DFT results

clean (001) surface of GaAs in the c(4×4)β structure, neutral O atom on As's site, cell cross-section 1.28 nm² parallel to the surface by HSE06-D3(BJ)//r²SCAN+rVV10 (remark: r2SCAN+rVV10 missed its lab check; includes a rearrangement of the surface) => E_seg(8→4) (negative = favourable) -0.68 eV